According to r²SCAN, an Ga atom inserted into amorphous HfO2 (in the +3 charge state, mean over the most stable site of each cell) (remark: this method missed its lab check; a learned potential made the glass) has a distance from Ga to its nearest atom of 1.85 Å.